DFT results

formula	case	method	remark	result
amorphous phase of In-Ga-Zn-O with 2:1:2 cation stoichiometry	nearest metal to an H on metal at an O vacancy holding one H (charge -1; with two electrons trapped on metals)	LAK ΔSCF on r2SCAN geometries	not checked against measurements; a learned potential made the glass; without the cell's charged background, about 0.2 eV higher per unit of positive charge; most sites may ionize in a larger cell; some sites aren't minima in HSE06; some sites include a lasting rearrangement of the glass; most sites are probably less stable than at charge +1	In 3d XPS binding-energy shift from the element's average in the defect-free film (mean over 5 In-occupied sites) -0.10 eV; lower end of the range of In 3d binding-energy shifts ΔEb at 5 In sites (zero at the In mean of the film without defects) -0.30 eV; highest indium 3d binding-energy shift among the 5 sites occupied by indium, with that element's mean in the defect-free film taken as zero 0.21 eV
amorphous phase of In-Ga-Zn-O with 1:1:2 cation stoichiometry	In atom (neighbours O at 2.04, 2.09, 2.14, 2.22 and 2.27 Å; nearest metal Ga at 2.99 Å; 2.83 Å from the defect) at interstitial H (charge +1; as a hydroxyl; nearest metals In at 2.5 Å, In at 2.6 Å, Zn at 2.7 Å, In at 2.8 Å and Zn at 2.8 Å)	HSE06 ΔSCF on r2SCAN geometries	not checked against measurements; a learned potential made the glass; without the cell's charged background, about 0.2 eV higher per unit of positive charge	indium 3d core-level binding energy minus its mean value in the film without defects 0.27 eV
amorphous Al2O3/amorphous InGaZnO4 heterostructure	In atom (bonded to 4 O at 2.06 to 2.12 Å; 2.5 Å from the defect's centre; 0.4 Å into the amorphous Al2O3 from the interface) at an O vacancy (charge +2; 2.0 Å into the amorphous Al2O3 from the interface) in a stack	r2SCAN ΔSCF on HSE06 geometries	atoms' shifts narrowly missed their lab check; one small model of the interface; includes a wider rearrangement of the stack; not converged with the cell's size	change in the same atom's In 3d binding energy on introducing the defect 0.55 eV
non-crystalline InGaZnO4	In atom (with a share of the trapped electrons; neighbours O at 2.16, 2.35, 2.35 and 2.64 Å; nearest metal Ga at 3.28 Å; 3.98 Å from the defect) at interstitial H (charge -1; as a hydroxyl; nearest metals In at 2.4 Å, Zn at 2.5 Å, Ga at 2.6 Å, Zn at 2.9 Å and In at 3.0 Å)	HSE06 ΔSCF on r2SCAN geometries	not checked against measurements; a learned potential made the glass; the structure isn't a minimum in HSE06; it may ionize in a larger cell; metals trap two of the electrons, and in HSE06 such forms are almost never as stable as charge +1; without the cell's charged background, about 0.2 eV higher per unit of positive charge	indium 3d core-level binding energy minus its mean value in the film without defects -0.94 eV
amorphous phase of In-Ga-Zn-O with 10:1:1 cation stoichiometry	In atom (with a share of the trapped electrons; neighbours O at 2.20, 2.20, 2.25 and 2.31 Å; nearest metal In at 2.99 Å; 1.68 Å from the defect) at an O vacancy (charge 0; the missing O was bonded to 3 In; nearest metals In at 1.7 Å, In at 2.1 Å, In at 2.1 Å, In at 3.1 Å and In at 3.6 Å)	LAK ΔSCF on r2SCAN geometries	not checked against measurements; a learned potential made the glass	indium 3d core-level binding energy minus its mean value in the film without defects -0.11 eV
amorphous phase of In-Ga-Zn-O with 5:1:6 cation stoichiometry	In atom (with a share of the trapped electrons; neighbours O at 2.10, 2.21, 2.26 and 2.60 Å; nearest metal In at 2.86 Å; 4.55 Å from the defect) at interstitial H (charge -1; as a hydroxyl; nearest metals Zn at 2.4 Å, Zn at 2.5 Å, In at 2.6 Å, In at 2.6 Å and In at 3.1 Å)	r2SCAN ΔSCF	not checked against measurements; a learned potential made the glass; it may ionize in a larger cell; metals trap two of the electrons, and in HSE06 such forms are almost never as stable as charge +1; includes a lasting rearrangement of the glass; without the cell's charged background, about 0.2 eV higher per unit of positive charge	indium 3d core-level binding energy minus its mean value in the film without defects -0.19 eV
amorphous SiO2 on amorphous InGaZnO4 (model 2)	In atom (bonded to 5 O at 2.03 to 2.34 Å; 2.4 Å from the defect's centre; 1.4 Å into the amorphous InGaZnO4 from the interface) at an O vacancy (charge +2; 0.4 Å into the amorphous SiO2 from the interface) in a stack	HSE06 ΔSCF	atoms' shifts narrowly missed their lab check; one small model of the interface; includes a wider rearrangement of the stack	In 3d XPS peak shift toward higher binding energy from the average position inside the amorphous InGaZnO4 before the defect is introduced 1.28 eV
amorphous In-Ga-Zn oxide (In:Ga:Zn = 1:3:2)	In atom (neighbours O at 2.01, 2.12, 2.17 and 2.59 Å; H at 1.69 Å; nearest metal Ga at 3.07 Å; 1.7 Å from the defect) at an O vacancy holding two H (charge 0; as two H on metals; the missing O was bonded to 2 In and 1 Ga; nearest metals In at 1.8 Å, Ga at 1.8 Å, In at 2.3 Å, Ga at 3.1 Å and Ga at 3.2 Å)	HSE06 ΔSCF on r2SCAN geometries	not checked against measurements; a learned potential made the glass	indium 3d core-level binding energy minus its mean value in the film without defects 0.22 eV
amorphous In2O3	In atom (neighbours O at 2.08, 2.13, 2.31, 2.40 and 2.61 Å; H at 1.81 Å; nearest metal In at 3.22 Å; 1.81 Å from the defect) at an O vacancy holding one H (charge +1; as H on metal; the missing O was bonded to 3 In; nearest metals In at 1.9 Å, In at 2.3 Å, In at 2.4 Å, In at 3.4 Å and In at 4.0 Å)	HSE06 ΔSCF on r2SCAN geometries	not checked against measurements; a learned potential made the glass; without the cell's charged background, about 0.2 eV higher per unit of positive charge	indium 3d core-level binding energy minus its mean value in the film without defects 0.45 eV
amorphous phase of In-Ga-Zn-O with 1:3:6 cation stoichiometry	In atom (neighbours O at 2.06, 2.07, 2.13, 2.28 and 2.62 Å; nearest metal Zn at 3.10 Å; 2.89 Å from the defect) at interstitial H (charge +1; as a hydroxyl; nearest metals Zn at 2.4 Å, Zn at 2.5 Å, Zn at 2.7 Å, Ga at 2.9 Å and In at 2.9 Å)	LAK ΔSCF on r2SCAN geometries	not checked against measurements; a learned potential made the glass; without the cell's charged background, about 0.2 eV higher per unit of positive charge	indium 3d core-level binding energy minus its mean value in the film without defects 0.70 eV
amorphous In-Zn oxide (In:Zn = 5:1)	nearest metal to an H on metal at interstitial H (charge -1)	LAK ΔSCF on r2SCAN geometries	not checked against measurements; a learned potential made the glass; without the cell's charged background, about 0.2 eV higher per unit of positive charge; some sites include a lasting rearrangement of the glass; most sites probably have a lower form	In 3d XPS binding-energy shift from the element's average in the defect-free film (mean over 7 In-occupied sites) -0.25 eV; lower end of the range of In 3d binding-energy shifts ΔEb at 7 In sites (zero at the In mean of the film without defects) -0.87 eV; highest indium 3d binding-energy shift among the 7 sites occupied by indium, with that element's mean in the defect-free film taken as zero 0.19 eV; chemical shift of the In 3d binding energy with respect to its average in the defect-free film, averaged over the 3 In atoms bound to 4 O and 1 H -0.35 eV; chemical shift of the In 3d binding energy with respect to its average in the defect-free film, averaged over the 4 In atoms bound to 5 O and 1 H -0.17 eV
amorphous indium gallium oxide with an atomic In:Ga ratio of 3:1	In atom (with a share of the trapped electrons; neighbours O at 2.15, 2.18, 2.21 and 2.29 Å; nearest metal In at 3.12 Å; 3.82 Å from the defect) at interstitial H (charge -1; as a hydroxyl; nearest metals In at 2.6 Å, In at 2.6 Å, In at 3.2 Å, Ga at 3.2 Å and In at 3.3 Å)	LAK ΔSCF on r2SCAN geometries	not checked against measurements; a learned potential made the glass; it may ionize in a larger cell; metals trap two of the electrons, and in HSE06 such forms are almost never as stable as charge +1; without the cell's charged background, about 0.2 eV higher per unit of positive charge	indium 3d core-level binding energy minus its mean value in the film without defects -0.28 eV